1. Ge2Sb4SeTe7 [No. 6], neutral antimony-on-germanium antisite defect (site 1 of 2), 28-atom cell, from the pure elements: rVV10 defect formation energy 0.3 eV
2. W5Ag3 [No. 71], (1 0 0) surface, 6.7 Å film: DFT-r2SCAN (remark: doubtful: the cells may differ in a second way, such as a distortion that only some of them made, so their differences needn't come from the stated change) surface formation energy 1.9 J m-2
3. TiRhGe [No. 194]: r²SCAN+D3(BJ) ΔHf -0.8 eV per atom
4. Bi3TeS2 [P-3m1]: HISS theoretical energy of the lowest unoccupied state relative to the highest occupied state 0.024 eV
5. LaCu2GeSi [No. 107], antimony substitutional on silicon, 1 in 5: DFT-PBEsol substitution energy 0.2 eV
6. MgCdHg4Zn2Te8 [No. 8]: DFT-r2SCAN theoretical band gap 0.4 eV
7. SrMg2In6 [No. 71], neutral vacancy on the indium sublattice (5-fold site), 36-atom cell, from the pure elements: PET-OMAD-S (machine-learned potential) (remark: doubtful: a label or description may not fit the structure that was computed) defect formation energy 0.4 eV
8. Co2NiCu3 [No. 156], iron substitutional on copper (site 1 of 6), 16.7% Fe: vdW-DF-cx near-Fermi-level density of states (DOS, window half-width ≈ 0.4 eV) 0.980 states/eV per atom, maximum atom-resolved spin moment 2.327 Bohr magnetons